formula; symmetry; theory; result
Al2Ca3Ge2; Immm, No. 71; r2SCAN; "unscreened Drude plasma frequency ħω_p 2.61 eV; minimum unscreened ħω_p over polarizations 0.94 eV; lowest volume plasmon energy Ep 0.73 eV; onset of interband transitions 0.74 eV; transparency bandwidth above the plasmon resonance 0.01 eV; solar absorptance of an opaque sample 58 %"
La8GeSe7; Fm-3m; r2SCAN+rVV10; "unscreened Drude plasma frequency ħω_p 4.17 eV; lowest volume plasmon energy Ep 11.52 eV; solar absorptance of an opaque sample 53 %; VLT (10 nm film) 61 %; mean ε2 over 800–2500 nm (interband only, no Drude term) 2.7"
AlPdNi4P; P4/mmm, No. 123; r2SCAN; "unscreened Drude plasma frequency ħω_p 3.15 eV; minimum unscreened ħω_p over polarizations 2.94 eV; lowest volume plasmon energy Ep 18.30 eV; −Re(ε)/Im(ε) at a wavelength of 633 nm 0.37; solar absorptance of an opaque sample 38 %; VLT (10 nm film) 22 %"
Al2MgLa3; P-3m1, No. 164; r2SCAN; "unscreened Drude plasma frequency ħω_p 2.03 eV; minimum unscreened ħω_p over polarizations 1.82 eV; lowest volume plasmon energy Ep 5.01 eV; −Re(ε)/Im(ε) at a wavelength of 633 nm 0.03; solar absorptance of an opaque sample 40 %; VLT (10 nm film) 17 %"